First-principles data

Ta3Mo (100) (I4/mmm), 9.2 Å thick / r²SCAN / mean distance to the nearest neighbour: 2.717 Å / distance between the film's outermost nuclei: 6.957 Å / shortest distance between two atoms: 2.660 Å
YScFe2CGe2 (010) (Cm), 9.6 Å thick / PBEsol / mean distance to the nearest neighbour: 2.097 Å / distance between the film's outermost nuclei: 8.027 Å / shortest distance between two atoms: 1.725 Å
Ta2MoGa2 (P4/mbm), (100) surface, 6.7 Å film / r²SCAN / mean distance to the nearest neighbour: 2.596 Å / distance between the film's outermost nuclei: 5.702 Å / shortest distance between two atoms: 2.576 Å
Ti3Pd3Ge2Si (10-10) (P-62m), 11.3 Å thick / r²SCAN / mean distance to the nearest neighbour: 2.525 Å / distance between the film's outermost nuclei: 9.843 Å / shortest distance between two atoms: 2.407 Å
UCuGa (11-20) (P63/mmc), 6.9 Å thick / PBEsol / mean distance to the nearest neighbour: 2.662 Å / distance between the film's outermost nuclei: 4.731 Å / shortest distance between two atoms: 2.592 Å
LiAgC2 (11-20) (P-6m2), 9.4 Å thick / r²SCAN / mean distance to the nearest neighbour: 1.681 Å / distance between the film's outermost nuclei: 7.704 Å / shortest distance between two atoms: 1.239 Å
α-AgVO3 (001) (C2/c), 5.3 Å thick / r²SCAN / mean distance to the nearest neighbour: 1.792 Å / distance between the film's outermost nuclei: 5.054 Å / shortest distance between two atoms: 1.653 Å
VPd (Pnma), (110) surface, 3.9 Å film / PBEsol / mean distance to the nearest neighbour: 2.351 Å / distance between the film's outermost nuclei: 2.780 Å / shortest distance between two atoms: 2.158 Å